First-principles data

Calculations on HfSn4Se10 in P-3m1 (-0.5% biaxial strain in the (0001) plane) with rev-vdW-DF2 yield a directionally averaged hole effective mass (harmonic mean) of 0.643 m₀, a strain energy per atom of 0.507 meV per atom and an average in-plane stress (tensile positive) of -0.596 GPa.

With DFT (PBEsol), we obtain for Sr₃Ga₃Si₂SbO₁₄ in P321, no. 150 (remark: doubtful) a directionally averaged hole effective mass (harmonic mean) of 4.439 m₀.

Calculations on SiSe2 in C2221 with DFT (r2SCAN) yield a directionally averaged hole effective mass (harmonic mean) of 2.250 m₀.

Calculations on potassium sodium tantalum oxide (K₂NaTa₃O₉) in P3̄m1, no. 164 with TASK (remark: doubtful) yield a directionally averaged hole effective mass (harmonic mean) of 1.522 m₀.

With DFT (r2SCAN), we obtain for manganese tin chloride (MnSnCl₆) in P312, no. 149 (remark: not the ground state; doubtful) a directionally averaged hole effective mass (harmonic mean) of 1.036 m₀.

Calculations on calcium bismuth oxide (Ca₄Bi₂O) in I4/mmm, no. 139 (uniaxial [100] strain of +1%) with WC yield a directionally averaged hole effective mass (harmonic mean) of 0.171 m₀, a strain energy per atom of 0.733 meV per atom and a tension-positive uniaxial stress of 0.894 GPa.

With rev-vdW-DF2, we obtain for Ba₄Sb₂S in I4/mmm, no. 139 a directionally averaged hole effective mass (harmonic mean) of 0.477 m₀.

Calculations on boron nitride in Fmm2, no. 42 (+3% shear deformation between [100] and [010]) with TASK yield a directionally averaged hole effective mass (harmonic mean) of 1.018 m₀.

With optPBE-vdW, we obtain for Na2ScAsSe2S2 in P2/m (on the lattice of Na2ScSbSe2S2) a directionally averaged hole effective mass (harmonic mean) of 0.427 m₀.

With r²SCAN+rVV10, we obtain for bismuth chromium bromide (BiCrBr₆) in C2, no. 5 a directionally averaged hole effective mass (harmonic mean) of 2.426 m₀ and a max. atomic spin moment ms of 2.944 μ_B.

Calculations on SrGeF in R3̄m, no. 166 (+6.75% shear deformation between [11̄00] and [112̄0]) with PBEsol+D3 yield a directionally averaged hole effective mass (harmonic mean) of 0.835 m₀, a strain energy per atom of 10.43 meV per atom and a shear stress component of 2.418 GPa.

With DFT (PBEsol), we obtain for rubidium palladium oxide (Rb₂PdO₂) in Immm, no. 71 a directionally averaged hole effective mass (harmonic mean) of 1.621 m₀, a G_VRH of 25.66 GPa, an aggregate Young's modulus Y (VRH) of 67.24 GPa, a Voigt-Reuss-Hill Poisson ratio ν_VRH of 0.310 and a vL (polycrystal) of 3.989 km s⁻¹.

With DFT (r2SCAN), we obtain for CsB3S5 in P1 (+1.5% uniaxial strain along [100]) a directionally averaged hole effective mass (harmonic mean) of 2.133 m₀, a strain energy per atom of 0.882 meV per atom and a tension-positive uniaxial stress of 0.824 GPa.

Calculations on PbNiC2O6 in R-3m with DFT (r2SCAN) yield a directionally averaged hole effective mass (harmonic mean) of 3.209 m₀ and a max. atomic spin moment ms of 1.731 μ_B.

Calculations on tungstic oxide in Pbcn, no. 60 (uniaxial [001] strain of +2.4%) with hybrid DFT (HSE06) (remark: doubtful) yield a directionally averaged hole effective mass (harmonic mean) of 1.604 m₀.

Calculations on NbOBrI2 in C2/m (+1% biaxial strain in the (010) plane, other dimensions held) with r²SCAN+D3(BJ) yield a directionally averaged hole effective mass (harmonic mean) of 1.094 m₀, a strain energy per atom of 0.408 meV per atom and an average in-plane stress (tensile positive) of 0.313 GPa.